Calculated properties

crystal	symmetry	functional	compression modulus [GPa]	experiment
Mn₂LuO₆	P3̄1m	DFT-r2SCAN	180	-
Co₂HfB₂	I4/mmm	DFT-HSE06	260	-
K₃H₃Br₂ClI₃	P1	DFT-PBEsol	6	-
CdZnSnSe4	I-4	PET-MAD-S 1.6 (machine-learned potential)	33	-
BaNi3Li2	P6/mmm	DFT-HSE06	56	-
MAX-phase GaZr₂C	-	DFT-PBEsol	138	-
TaKO₃	Cmmm	DFT-PBEsol	142	TaKO3 (cubic perovskite, Pm-3m): bulk modulus 235 GPa (adiabatic)
InIr₂Zr	P4/mmm	DFT-PBEsol	213	-
Sn₂PtEuSi	I4mm	DFT-r2SCAN	83	-
Ga6PAs5	C222	DFT-PBEsol	72	-
MnMoV₂	F4̄3m	DFT-HSE06	254	-
Pt2CoAl3	P4/mmm	DFT-HSE06	203	-
PtRhIrTi	Pmmm	PET-OMAD-S (machine-learned potential)	260	-
TaNa₃S₄	I4̄2m	DFT-HSE06	24	-
AlBa₂Si	Amm2	SevenNet-0 (machine-learned potential)	22	-
Sr3Bi2Se6	R-3m	MACE-MPA-0+D3(BJ) (machine-learned potential)	43	-
GdSeF	P4/nmm	DFT-PBEsol	98	-
W₃Hf₂	R3̄m	DFT-PBEsol	211	-
NbTaAs₂	Imm2	DFT-PBEsol	184	-
KSrP	F-43m	DFT (LDA)	32	-
V₃Se₂	I4/mmm	rVV10	69	-
Al₂PdPt₂Zr₃Mg	Amm2	DFT-PBEsol	146	-
ScYRb₂Se₂S₂	P2/m	vdW-DF2	40	-
ScGeSe₃	R3̄	PET-OMAD-S+D3(BJ) (machine-learned potential)	41	-